Computed values

According to r2SCAN+rVV10, the reaction [C6H5O3P]H* + MoCl5 → [C6H5O3P]MoCl4* + HCl at a full inhibitor layer of phenylphosphonic acid (bound by PhPO3H2 → PC6H6O3* + ½ H2; 4.5 per nm²) on bare TiN(100) surface (in-plane cell area 1.78 nm²) (remark: not checked against measurements; from a constrained structure, not a true saddle; the adsorbed precursor is ionized, so this holds only at about one per cell) has a ΔE‡ (from the adsorbed state) of 3.41 eV.

At the r2SCAN+rVV10 level, H2 adsorbed on a full inhibitor layer of isopropanol (bound by iPrOH → C3H7O* + ½ H2; 3.8 per nm²) on Ru(0001) (clean surface) (in-plane cell area 1.57 nm²) (remark: the adsorbed molecule has a nearly broken bond) shows a minimum H(molecule)–Ru(surface) distance of 1.67 angstrom, a max. intramolecular H-H elongation (adsorbed vs. gas phase) of 33 % and a Bader net charge of the adsorbate of -0.11 e.

According to optB88-vdW//r2SCAN+rVV10, tetrakis(ethylmethylamido)hafnium adsorbed on chlorinated (-111) face of monoclinic-phase HfO2 with 2.3 singly coordinated and 6.9 bridging Cl ligands per nm² (in-plane cell area 1.31 nm²) (remark: not checked against measurements; includes the strain of a crowded layer) has a molecular adsorption energy (negative if bound) of -1.05 eV.

At the transition-state theory on rev-vdW-DF2//r2SCAN+rVV10 level, the reaction MoCl5 → MoCl4* + Cl* at a full inhibitor layer of CF3C2H4SH (bound by CF3C2H4SH → C3H4SF3* + ½ H2; 6.1 per nm²) on W(110) (clean surface) (1.48 nm² slab cell, gas phase at 10 Pa) (remark: not checked against measurements; an inhibitor lifts off the surface, over an unknown barrier; from a constrained structure, not a true saddle; includes a rearrangement of the surface; the inhibitors move aside, over an unknown barrier; the top may be a constrained point on the way into the layer; with estimated vibrations) shows an Arrhenius activation energy for reaction from the adsorbed state (400 °C) of 3.80 eV, a base-10 logarithm of the unimolecular rate constant from the adsorbed state in s⁻¹ at 400 °C of -16.7 and a log10 γ (γ = reaction probability per collision) at 400 °C of -32.5.

According to rev-vdW-DF2//r2SCAN+rVV10, the reaction O-[C3H9Si]* + MoCl5 → O-MoCl4* + [C3H9Si]Cl at a full inhibitor layer of (dimethylamino)trimethylsilane (bound by SiMe3(NMe2) + H* → SiC3H9* + C2H7N; 2.5 per nm²), less one molecule per cell, on α-cristobalite SiO2(101) surface with a single-silanol density of 4.9 nm⁻² (in-plane cell area 1.63 nm²) (remark: not checked against measurements; an unconfirmed saddle) has an apparent barrier (transition state vs. separated reactants) of 2.02 eV and a ΔE‡ (from the adsorbed state) of 2.70 eV.

According to optB88-vdW//r2SCAN+rVV10, the reaction C8H18O3P* + H2 → OctPO3H2 + H* at a full inhibitor layer of octylphosphonic acid (bound by OctPO3H2 → PC8H18O3* + ½ H2; 5.4 per nm²) on Cu(111) (clean surface) (in-plane cell area 1.48 nm²) (remark: r2SCAN+rVV10 missed its lab check on layers' densities and losses; a higher saddle may lie on the way) has an apparent barrier (transition state vs. separated reactants) of 1.04 eV and a max ΔE‡ from a minimum on the path of 0.63 eV.

According to rev-vdW-DF2//r2SCAN+rVV10, the reaction MoO2Cl2 → MoO2Cl* + Cl* at a full inhibitor layer of phenylphosphonic acid (bound by PhPO3H2 → PC6H6O3* + ½ H2; 2.0 per nm²) on Mo(110) (clean surface) (in-plane cell area 1.54 nm²) (remark: not checked against measurements; an unconfirmed saddle; other bonds change too) has an apparent barrier (transition state vs. separated reactants) of -1.23 eV and a ΔE‡ (from the adsorbed state) of 0.83 eV.

According to optB88-vdW//r2SCAN+rVV10, the reaction Ru(EtCp)2 → C14H17Ru* + H* (by C-H scission; Ru(EtCp)2 = bis(ethylcyclopentadienyl)ruthenium) at a full inhibitor layer of butylphosphonic acid (bound by BuPO3H2 → PC4H10O3* + ½ H2; 5.4 per nm²) on Co(0001) (clean surface) (in-plane cell area 1.47 nm²) (remark: not checked against measurements; a structure isn't fully relaxed; a surface atom is drawn up, over an unknown barrier; from a constrained structure, not a true saddle; the inhibitors move aside, over an unknown barrier) has an apparent barrier (transition state vs. separated reactants) of 4.97 eV, a ΔE‡ (from the adsorbed state) of 5.64 eV and a ΔETS, inhibited minus uninhibited surface, each at its best site of 5.42 eV.

According to HSE06-D3(BJ)//r2SCAN+rVV10, the reaction Co(C5H5)* + H2 → CoH* + CpH on amorphous Si3N4 with 4.3 NH2 and 4.3 NH per nm², carrying the product of N-H* + CoCp2 → N-Co(C5H5)* + CpH (in-plane cell area 1.16 nm²) (remark: not checked against measurements; a bond of the adsorbed molecule is much longer than in the gas; includes a rearrangement of the surface; its edge-sharing tetrahedra may be unusually reactive; one patch of a glass that a learned potential made; the precursor's own reaction is doubtful; the reference surface relaxed to a lower form; the slab has a lower form) has a ΔE‡ (from the adsorbed state) of 0.90 eV.